DFT results

Within harmonic transition-state theory on optB88-vdW//rev-vdW-DF2, *Al(CH3)3 + *RuF5 → *Al(CH3)3F + *RuF4 on the mixed Al/Ru-terminated RuAl(110) surface (remark: the same calculation in rev-vdW-DF2 missed its lab check on barriers; a bond is so stretched that an adsorbate may be little more than its pieces; only an estimate, as no saddle converged) is found to have a log10 of the backward rate constant in s⁻¹ (300 °C, per site at unit coverages) of -4.7. Within harmonic transition-state theory on RPBE//rev-vdW-DF2, the decomposition of adsorbed Ir(cyclo[C(CH2CH2)CHCHCHCH])(1,5-cyclooctadiene) to adsorbed Ir(1,5-cyclooctadiene) and adsorbed cyclo[C(CH2CH2)CHCHCHCH] on the (100) surface of iridium (cod: 1,5-cyclooctadiene) (remark: close to its periodic image, so may depend on the cell's size; the barrier may be far too high, as the path may not begin at the reactant's lowest pose; no saddle, as the path falls straight to the products) is found to have a log10 of the backward rate constant in s⁻¹ (300 °C, per site at unit coverages) of -3.7. detachment of the C(CHCH3)CHCHCHCH ring from Mo(cyclo[C(CHCH3)CHCHCHCH])* on Mo(110), with both the ring and Mo remaining adsorbed was studied in harmonic transition-state theory on rev-vdW-DF2 (remark: this method missed its lab check on barriers), where its log10 of the backward rate constant in s⁻¹ (300 °C, per site at unit coverages) equals 10.8. the reaction Ti(N(CH3)2)3(NH3)(Cp)* → Ti(N(CH3)2)3(Cp)* + NH3* on N/Ti-terminated TiN(100) was studied in harmonic transition-state theory on RPBE//rev-vdW-DF2 (remark: only an estimate, as no saddle converged), where its log10 of the backward rate constant in s⁻¹ (300 °C, per site at unit coverages) equals 5.6.